Computed values

the Cl-loss channel forming SiFI⁻ in DEA to gaseous SiFClI was studied in B2GP-PLYP-D3(BJ)//ωB97X-D3(BJ) (remark: not checked against measurements), where its minimum energy thermochemically required for the reaction at 0 K equals 1.71 eV. Within B2GP-PLYP-D3(BJ)//ωB97X-D3(BJ), the gas-phase dissociative electron attachment e⁻ + GaCpCl2 → GaCl2⁻ + Cp (remark: not checked against measurements) is found to have a minimum energy thermochemically required for the reaction at 0 K of -0.28 eV. the O⁻ + S(O)H⁺ ion-pair channel of gas-phase HSO2 under electron impact was studied in B2GP-PLYP-D3(BJ)//ωB97X-D3(BJ) (remark: not checked against measurements), where its minimum energy thermochemically required for the reaction at 0 K equals 12.35 eV. the dissociative (e,2e) reaction of gas-phase SiBrI3 leading to neutral SiI3 and the Br⁺ ion was studied in CCSD(T)//ωB97X-D3(BJ) (remark: not checked against measurements), where its minimum energy thermochemically required for the reaction at 0 K equals 15.20 eV. Within PBE0-D3(BJ)//ωB97X-D3(BJ), the gas-phase dissociative ionization e⁻ + InBr3(thf) → InBr2(thf)⁺ + Br + 2 e⁻ (thf: tetrahydrofuran) (remark: not checked against measurements) is found to have a minimum energy thermochemically required for the reaction at 0 K of 9.99 eV. the gas-phase DEA channel CF2ICF2I + e⁻ → CF2ICFI⁻ (as loosely bound fragments) + F (parent molecule: tetrafluoro-1,2-diiodoethane) was studied in PBE0-D3(BJ)//ωB97X-D3(BJ) (remark: not checked against measurements), where its minimum energy thermochemically required for the reaction at 0 K equals 1.56 eV. the gas-phase dissociative ionization e⁻ + HfCl4(PH3) → HfCl4 + PH3⁺ + 2 e⁻ was studied in r2SCAN-D4//ωB97X-D3(BJ) (remark: not checked against measurements), where its minimum energy thermochemically required for the reaction at 0 K equals 10.06 eV. Within B2GP-PLYP-D3(BJ)//ωB97X-D3(BJ), the gas-phase dissociative ionization e⁻ + Hf(NMe2)(OEt) → Hf(NMe2)⁺ + OEt + 2 e⁻ (remark: not checked against measurements; a structure keeps a stray imaginary mode) is found to have a minimum energy thermochemically required for the reaction at 0 K of 11.07 eV. Within r2SCAN-D4//ωB97X-D3(BJ), the S⁻ + MoF⁺ ion-pair channel of gas-phase MoSF under electron impact (remark: not checked against measurements) is found to have a minimum energy thermochemically required for the reaction at 0 K of 10.80 eV. Within B2GP-PLYP-D3(BJ)//ωB97X-D3(BJ), the gas-phase dissociative electron attachment e⁻ + aniline → C6H6N (SMILES [NH]c1ccccc1) + H⁻ (remark: not checked against measurements; spin-contaminated) is found to have a minimum energy thermochemically required for the reaction at 0 K of 3.48 eV. Within ωB97M-V//ωB97X-D3(BJ), the gas-phase dissociative electron attachment e⁻ + ZrCpF2 → ZrF2 + Cp⁻ (remark: not checked against measurements; a ground state's spin is unsure) is found to have a minimum energy thermochemically required for the reaction at 0 K of 2.91 eV. Within PBE0-D3(BJ)//ωB97X-D3(BJ), the gas-phase dissociative ionization e⁻ + WSCl → WCl + S⁺ + 2 e⁻ (remark: not checked against measurements) is found to have a minimum energy thermochemically required for the reaction at 0 K of 15.87 eV. Within ωB97M-V//ωB97X-D3(BJ), the gas-phase dissociative electron attachment e⁻ + Si(GeH3)(OMe)3 → Si(OMe)3 + GeH3⁻ (remark: not checked against measurements) is found to have a minimum energy thermochemically required for the reaction at 0 K of 1.70 eV. dissociative electron attachment to gas-phase Sn(SiH3)2 forming SiH3⁻ and Sn(SiH3) was studied in CCSD(T)//ωB97X-D3(BJ) (remark: not checked against measurements), where its minimum energy thermochemically required for the reaction at 0 K equals 0.82 eV. Within ωB97M-V//ωB97X-D3(BJ), the dissociative attachment process e + WCl3Br2 → Br⁻ + WCl3Br in the gas phase (remark: not checked against measurements) is found to have a minimum energy thermochemically required for the reaction at 0 K of -1.34 eV. the gas-phase dissociative electron attachment e⁻ + TaCl4(OSiMe3) → TaCl4 + OSiMe3⁻ was studied in B2GP-PLYP-D3(BJ)//ωB97X-D3(BJ) (remark: not checked against measurements), where its minimum energy thermochemically required for the reaction at 0 K equals 2.22 eV. the gas-phase dissociative ionization e⁻ + ScCl3(OMe2) → ScCl2(OMe2)⁺ + Cl + 2 e⁻ was studied in B2GP-PLYP-D3(BJ)//ωB97X-D3(BJ) (remark: not checked against measurements), where its minimum energy thermochemically required for the reaction at 0 K equals 11.23 eV. the Cl-loss channel forming C2H3⁻ in DEA to gaseous C2H3Cl (parent molecule: chloroethylene) was studied in CCSD(T)//ωB97X-D3(BJ) (remark: not checked against measurements), where its minimum energy thermochemically required for the reaction at 0 K equals 3.32 eV. Within r2SCAN-D4//ωB97X-D3(BJ), the gas-phase dissociative electron attachment e⁻ + AlH2(nBu) → AlH(nBu) + H⁻ (remark: not checked against measurements) is found to have a minimum energy thermochemically required for the reaction at 0 K of 2.76 eV. Within B2GP-PLYP-D3(BJ)//ωB97X-D3(BJ), the process OH(g) + e⁻ → O(g) + H⁺(g) + 2e⁻ (remark: not checked against measurements) is found to have a minimum energy thermochemically required for the reaction at 0 K of 17.85 eV. Within PBE0-D3(BJ)//ωB97X-D3(BJ), the gas-phase dissociative ionization e⁻ + TaF4(NH2) → TaF3(NH2)⁺ + F + 2 e⁻ (remark: not checked against measurements) is found to have a minimum energy thermochemically required for the reaction at 0 K of 12.85 eV. Within r2SCAN-D4//ωB97X-D3(BJ), the gas-phase dissociative ionization e⁻ + Al(OEt)3 → Al(OEt)2⁺ (rearranged) + OEt + 2 e⁻ (remark: not checked against measurements; a structure keeps a stray imaginary mode) is found to have a minimum energy thermochemically required for the reaction at 0 K of 11.28 eV. Within PBE0-D3(BJ)//ωB97X-D3(BJ), the gas-phase dissociative ionization e⁻ + SnH3Ph → SnH3⁺ + Ph + 2 e⁻ (remark: not checked against measurements) is found to have a minimum energy thermochemically required for the reaction at 0 K of 10.82 eV. the gas-phase dissociative ionization e⁻ + AuI → Au + I⁺ + 2 e⁻ was studied in ωB97M-V//ωB97X-D3(BJ) (remark: not checked against measurements; includes a large, rough spin-orbit shift), where its minimum energy thermochemically required for the reaction at 0 K equals 12.57 eV.